Within MVS, SrCaB4C4 (space group P4/nbm) is found to have an electron band mass of 0.73 m_e.